We ran HSEsol+SOC on Mo2W (space group Fmmm) and found that its calculated energy gap is 0.00 eV.